Calculated properties

Crystal & Space group & Method & Remark & Magnetization M [Bohr magnetons per atom] & measured \\
\hline
hexagonal Fe$_{2}$P & - & r2SCAN & - & 1.05 & saturation moment per atom 0.98 μB (hexagonal) \\
orthorhombic CsTa3TeSe3S2 & Amm2, no. 38 & r2SCAN & - & 0.00 & - \\
KNb$_{7}$Bi$_{2}$ & P4/nmm, tetragonal & r²SCAN+rVV10 & - & 0.00 & - \\
Li$_{6}$Zn$_{6}$V$_{5}$SbO$_{24}$ & P1, triclinic & PBEsol & - & 0.00 & - \\
Mn2CrSbO6 & R32 & r²SCAN+U & - & 0.00 & - \\
AgBeAlTe$_{3}$ & Cc, monoclinic & r²SCAN+rVV10 & - & 0.00 & - \\
K$_{3}$Na$_{3}$LiAl$_{3}$Ge$_{2}$O$_{12}$ & P1, triclinic & r2SCAN & - & 0.00 & - \\
Hg$_{7}$Be$_{8}$SnTe$_{16}$ & P-4, tetragonal & r²SCAN+rVV10 & - & 0.00 & - \\
MgGa$_{14}$TcN$_{16}$ & Cm, monoclinic & r2SCAN & the magnetic order is undecided & 0.03 & - \\
2H-CuAlO$_{2}$ & - & r2SCAN & - & 0.00 & - \\
ZnAlSbTe & P2221 & r2SCAN & - & 0.00 & - \\
Hf3Zn3N & Fd-3m & r2SCAN & - & 0.00 & - \\
HgCd$_{2}$ZnO$_{4}$ & I-4, tetragonal & r2SCAN & - & 0.00 & - \\
BaSrTa2O4N2 & Pmma & r²SCAN+rVV10 & - & 0.00 & - \\
NaBa2Sm3Ag2O10 & Amm2 & r2SCAN & 4f moments left out & 0.00 & - \\
PaSnGe & Cmcm, orthorhombic & PBEsol & - & 0.00 & - \\
Hf$_{2}$CBi$_{2}$ & R-3m, rhombohedral & r²SCAN+rVV10 & - & 0.00 & - \\
SiAs2O7 & P21 & r2SCAN & - & 0.00 & - \\
BaSc2Se4 & Cmcm & r2SCAN & - & 0.00 & - \\
CsTl2Bi2Ta3O12 & R-3m & r2SCAN & - & 0.00 & - \\
PbTcO$_{3}$ & I4/mcm, tetragonal & r2SCAN & - & 0.00 & - \\
monoclinic BaHgCd2GeS6 & Cc, no. 9 & HSE06 & - & 0.00 & - \\
Li4La3Ag4As6 & Cm & r2SCAN & - & 0.00 & - \\
LiMg$_{2}$Pt & Fm-3m, cubic & r2SCAN & - & 0.00 & - \\